Calculated properties

[r2SCAN on r2SCAN+rVV10 geometries] (0001)-oriented AlN with three-quarters of a monolayer of fluorine atoms, referenced to the topmost aluminum layer, surface F atom (bonded to Al, and to In of the adsorbate; 0.1 Å below the adsorbate-free surface's top heavy atom) beside intact adsorbed InMe3, surface coverage 1.00 nm⁻² (remark: the slab has an unscreened polarization field; partly dissociated, with a bond stretched by over 18%; at best metastable, as a reacted form is lower; a bond of the surface opens): Bader charge on F in the ground state = -0.85 e, F Bader charge (core-hole state, incl. hole charge) = -0.05 e